DFT results

compound & space group & theory & result \\
\hline
Cd$_{11}$Zn$_4$TaTe$_{16}$ (cadmium zinc tantalum telluride) & #8 & r²SCAN+rVV10 & cell volume per atom 32.8 A^3/atom \\
lithium metathioborate (LiBS$_2$) & #122 & r²SCAN+rVV10 & crystal density 2.33 g/cc; ΔE vs. competing phases -8 meV/atom; cohesive energy of the solid 4.43 eV/atom \\